{"compound": "barium ferroniobate", "space_group": "Fm-3m, #225", "system": "oxygen-site nitrogen, 1 in 24", "method": "N12", "remark": "not the ground state; doubtful: the moment doesn't fit the electron count, so bands are partly filled on this k-mesh", "total magnetic moment per cell [μB]": 18.11, "max. atomic spin moment m_s [μB]": 3.854}
{"compound": "gadolinium sesquichloride", "space_group": "C2/m, #12", "system": "neutral gadolinium self-interstitial, 30-atom cell", "method": "GGA-PBEsol", "displacement d_max of the most displaced host atom [Å]": 0.452}
{"compound": "CePtIn", "space_group": "P-62m, #189", "system": "(10-10) slab, 19.5 Å film", "method": "HSE", "workfunction [eV]": 3.0}
{"compound": "Ag3Cu7", "space_group": "P4/mmm, #123", "method": "HSE", "remark": "doubtful: it includes the strain energy of another functional's geometry", "ΔH_f [eV atom⁻¹]": 0.1}
{"compound": "BaAl2Sn2", "space_group": "I4/mmm, #139", "system": "neutral barium vacancy, 25-atom cell, from the pure elements", "method": "PET-OMat-S (machine-learned potential)", "formation energy E_f [eV]": 2.3}
{"compound": "ordered WS0.5Se1.5", "space_group": "P3m1, #156", "system": "neutral selenium antisite on the sulfur site (site 2 of 2), 48-atom cell", "method": "vdW-DF2", "calculated largest E_g near the Fermi energy [eV]": 0.769, "calculated ε(lowest unoccupied) − ε(highest occupied) [eV]": 0.769}
{"compound": "FrRbMnF6", "space_group": "F-43m, #216", "system": "neutral rubidium antisite on the francium site, 36-atom cell", "method": "r²SCAN", "average outward movement of the atoms coordinating the defect site [Å]": -0.099, "displacement d_max of the most displaced host atom [Å]": 0.109}
{"compound": "Ta2W3S5Se5", "space_group": "Cm, #8", "system": "neutral tungsten self-interstitial, 30-atom cell", "method": "r²SCAN+D3(BJ)", "displacement d_max of the most displaced host atom [Å]": 0.104}
{"compound": "K4Cu2AsSb", "space_group": "Amm2, #38", "method": "r²SCAN+D3(BJ)-ATM", "calculated largest E_g near the Fermi energy [eV]": 1.283, "calculated ε(lowest unoccupied) − ε(highest occupied) [eV]": 1.283}
{"compound": "Ag3Cu4", "space_group": "Cm", "method": "r²SCAN+D3(BJ)-ATM+SOC", "calculated E_g [eV]": 0.0}
{"compound": "Cu2AlGaSeTe3", "space_group": "Cm, #8", "method": "N12", "remark": "doubtful: it includes the strain energy of another functional's geometry", "ΔH_f [eV atom⁻¹]": -0.3}
{"compound": "Y3RhGa3Si2", "space_group": "P-62m", "method": "r²SCAN-L", "remark": "doubtful: it includes the strain energy of another functional's geometry", "ΔH_f [eV atom⁻¹]": -0.8}
{"compound": "Y3AlN", "space_group": "Cmcm", "system": "(110) surface, 13.6 Å film", "method": "LDA", "calculated E_g [eV]": 0.0}
{"compound": "GaBN2", "space_group": "P3m1, #156", "system": "(11-20) slab, 7.2 Å film", "method": "HSE", "ionisation energy [eV]": 5.9}
{"compound": "MgV2Pd9", "space_group": "P4/mmm, #123", "system": "neutral magnesium vacancy, 48-atom cell", "method": "GGA-PBEsol", "N(E) within ~0.4 eV of E_F [states/eV per atom]": 0.955, "total magnetic moment per cell [μB]": 0.004, "max. atomic spin moment m_s [μB]": 0.065}
{"compound": "TaRuRhGa", "space_group": "I-4m2", "method": "r²SCAN+SOC", "N(E) within ~0.4 eV of E_F [states/eV per atom]": 0.304}
{"compound": "TaNbNi", "space_group": "Fmmm, #69", "system": "(110) slab, 8.4 Å film", "method": "HSE12s", "remark": "doubtful: it includes the strain energy of another functional's geometry", "surface energy γ [J m⁻²]": 2.7}
{"compound": "V7Ge", "space_group": "Pm-3, #200", "system": "germanium-site tin, 1 in 4", "method": "r²SCAN+SOC", "remark": "doubtful: it includes the strain energy of another functional's geometry", "substitution energy E_sub [eV]": 1.2}
{"compound": "Ir8Cu", "space_group": "I4/mmm", "system": "(100) surface, 12.1 Å film", "method": "HISS", "remark": "doubtful: it includes the strain energy of another functional's geometry", "surface energy γ [J m⁻²]": 3.4}
{"compound": "Ga4Al2P3Sb3", "space_group": "Cm, #8", "system": "aluminum-site germanium (next to 2 P and 2 Sb), 1 in 6", "method": "r²SCAN", "cell parameter a [Å]": 13.49, "lattice constant b [Å]": 4.120, "lattice constant c [Å]": 11.66, "avg. dopant–NN distance (4 neighbors) [Å]": 2.608, "relative change in volume per atom [%]": 0.460}
{"compound": "Y2AgSe", "space_group": "Cmcm", "system": "(110) surface, 3.9 Å film", "method": "PET-OMAD-S (machine-learned potential)", "surface energy γ [J m⁻²]": 1.1}
{"compound": "Zr3NbGa2C2", "space_group": "P3m1, #156", "system": "(11-20) slab, 4.9 Å film", "method": "GGA-PBEsol", "workfunction [eV]": 3.5}
{"compound": "α-TeO2", "space_group": "P41212", "system": "(100) surface, 7.3 Å film", "method": "r²SCAN", "EA [eV]": 2.6}
{"compound": "PdAu2Ag5", "space_group": "Pbam, #55", "system": "neutral gold vacancy, 32-atom cell, from the pure elements", "method": "r²SCAN", "formation energy E_f [eV]": 1.1}